DFT results

HSE gives a tetragonal Sc$_4$PS$_4$(110) slab [I4/m] (slab thickness = 11.5 Å) a workfunction of 3.46 eV.
rVV10 gives a 2D slab of orthorhombic MgSn$_2$O$_3$ [Pmmn] (number of layers: 2) a cleavage energy E$_{cl}$ of 0.37 J/m².
r2SCAN+rVV10 predicts that Li$_\text{W}$ in 2H-WTe$_2$ [P6$_3$/mmc] (1/8 substitution) has a lattice parameter along the a axis of 3.537 Å, a lattice parameter c of 14.46 Å, an average of the 6 shortest interatomic distances from the doping site of 2.846 Å and a per-atom volume change ΔV/V$_0$ of 1.738 %.
TASK predicts that a monoclinic Hg$_2$As$_3$Br(010) slab [C2/c] (slab thickness = 9.3 Å) has a workfunction of 5.36 eV.
MS1 predicts that a tetragonal Y$_5$SiSe$_4$(100) slab [I4/m] (slab thickness = 4.5 Å) (remark: doubtful: it includes the strain energy of another functional's geometry) has a specific surface energy of 0.91 J/m².
MACE-MPA-0 (machine-learned potential) predicts that tetragonal Cr$_2$Co [I4/mmm] (remark: without LO-TO splitting) has a maximum zone-center phonon frequency (no LO-TO splitting) of 229 cm-1.
HSEsol predicts that Co$_\text{Cu}$ in trigonal Rh$_2$Cu [P$\bar{3}$m1] (1/9 substitution) has a largest atomic spin magnetic moment of 2.573 μ_B.
GGA-PBEsol predicts that a neutral S vacancy in Y8GeAs4S3 [R-3m] (32-atom cell) has a density of electronic states g(E) within roughly 0.4 eV on either side of the Fermi level of 0.288 states/eV per atom.
MS-B86bl gives V$_\text{Al}$[0] (site 1 of 2) in monoclinic Sc$_4$Al$_3$N$_7$ [C2/m] (periodic cell with 42 atoms) (remark: doubtful: the moment doesn't fit the electron count, so bands are partly filled on this k-mesh) a total magnetization of the cell of 1.407 μ_B and a largest atomic spin magnetic moment of 0.170 μ_B.
r²SCAN gives Al$_\text{Ga}$ (6-fold site) in monoclinic Y$_3$Cu$_2$Ga$_9$ [C2/m] (1/18 substitution) (remark: doubtful: the cells may differ in a second way, such as a distortion that only some of them made, so their differences needn't come from the stated change) a density of electronic states g(E) within roughly 0.4 eV on either side of the Fermi level of 0.303 states/eV per atom.
HSE gives Ti$_\text{Nb}$ in CuAu-type NbIr (1/16 substitution) a density of electronic states g(E) within roughly 0.4 eV on either side of the Fermi level of 0.661 states/eV per atom.
HSEsol gives a tetragonal Zr$_5$RuCo$_4$(101) slab [P4/mmm] (slab thickness = 9.3 Å) a total magnetic moment per atom of 0.42 Bohr magnetons per atom.
HSE gives a neutral Te-on-Se antisite (site 2 of 2) in Cd5S2Se2Te [P1] (30-atom cell, from the pure elements) (remark: doubtful: it includes the strain energy of another functional's geometry) a defect formation enthalpy ΔH$_f$ of 0.48 eV.
TPSS predicts that a neutral Cd vacancy in CdFe2O4 [I41/amd] (28-atom cell) (remark: doubtful: the run may have ended in a false, metastable or unconverged electronic or spin state) has a total magnetization of the cell of 0.000 μ_B and a largest atomic spin magnetic moment of 1.375 μ_B.
PET-OMat-S (machine-learned potential) gives Ti2TaNb3 [P-1] (remark: without LO-TO splitting) a maximum zone-center phonon frequency (no LO-TO splitting) of 201 cm-1.
r²SCAN predicts that O$_\text{i}$[0] in cubic HfGe [Fm$\bar{3}$m] (32-site supercell, μ_Ge at the Ge-rich limit) (remark: doubtful) has a defect formation enthalpy ΔH$_f$ of -1.48 eV.